Task: estimate the HSE06 result for a near-interface Ge dangling bond with three Ge back-bonds at GeO₂/Ge(001) (1.5 Å into the Ge from interface 2, total charge 0, reaction: Ge• + NH3 → Ge-NH2 + H) (remark: one path at one site in one model; the bonds that change differ from those named; the released atom ends up bonded, not free; not checked against measurements).
Answer: initial-state energy relative to the isolated neutral dangling bond and gas-phase NH₃ 0.13 eV and energy of the transition state with respect to the neutral dangling bond plus free NH₃ 1.50 eV